Simulation summary

Within HSE06, monoclinic O4PtSe (space group C2/c) is found to have a lattice thermal conductivity in its best direction at 300 K by the Boltzmann equation in HSE06 of 9.29 W/(m K).

Within MPB, on r2SCAN with the gap of HSE06, trigonal barium magnesium tantalate (space group P-3m1) is found to have a shortest wavelength at which a waveguide's dispersion is anomalous of 586 nm.

cubic BCo6Hf2 (space group Fm-3m) was studied in r2SCAN, where its volume equals 11.7 Å³/atom.

The (11-20) surface of ZnAlPS (space group R3m) was studied in r2SCAN+rVV10, where its ionization energy equals 6.08 eV.

Within vdW-DF3-opt2, tetragonal BBaRu (space group P4/nmm) is found to have a net moment of 0.16 μB/atom.

Within r2SCAN, hexagonal CEr5Ge3 (space group P6_3/mcm) is found to have a density of 9.13 g/cm³, an energy above competing phases of 15 meV/atom and a states at Fermi level of 0.68 per eV per atom.

Within r2SCAN, KCoO2 (space group P4/nmm) is found to have a theoretical least direct gap of 1.51 eV.

rhombohedral Co2Fe3 (space group R-3m) was studied in r2SCAN, where its density equals 8.27 g/cm³, its energy above competing phases equals 33 meV/atom, its cohesive energy equals 4.85 eV/atom and its states at Fermi level equals 0.42 per eV per atom.

The (110) facet of cubic NbOY3 (space group Pm-3m) was studied in r2SCAN+rVV10, where its work function equals 3.02 eV.

Within r2SCAN, rhombohedral Ca3GeN3 (space group R-3) is found to have a net moment of 0.00 μB/atom.

tetragonal ClLaTe (space group P4/nmm) was studied in strained cells' stresses (r2SCAN+rVV10), where its longitudinal modulus, as AMSET was given it equals 104 GPa.

Within G₀W₀@r2SCAN, tetragonal B3Mo5 (space group I4/mcm) is found to have a lifetime of electrons at 2 eV by G0W0 of 6.4 fs, an inelastic mean free path of electrons at 2 eV by G0W0 of 1.7 nm, an inelastic mean free path of electrons at 5 eV by G0W0 of 0.6 nm, a lifetime of holes at 2 eV by G0W0 of 14.1 fs and an inelastic mean free path of holes at 2 eV by G0W0 of 3.9 nm.

Fe3Pt4Cu (space group P4/mmm) was studied in PBEsol, where its mean spin polarisation of a current that phonons alone scatter equals 74 %, its largest spin polarisation along any direction of a current that phonons alone scatter equals 80 %, its size of the mean spin polarisation of a current that phonons alone scatter equals 74 % and its phonon-limited resistivity at 300 K along the best direction equals 4.24 μΩ cm.

Within time-dependent r2SCAN, MnTi2S6 (space group P-3m1) is found to have a main peak of electron energy loss by TDDFT of 21.7 eV.

orthorhombic Ga2SSe2 (space group Imm2) was studied in rev-vdW-DF2, where its net moment equals 0.00 μB/atom.

Cu2HgSnTeS3 (space group Cm) (temperature: 300) was studied in Boltzmann equation in PBEsol, where its mean width of the phonons, as a share of their frequency, at 300 K by the Boltzmann equation in PBEsol equals 2.93 % and its share of the lattice thermal conductivity that is tunnelling between modes at 300 K by the Boltzmann equation in PBEsol equals 3.56 %.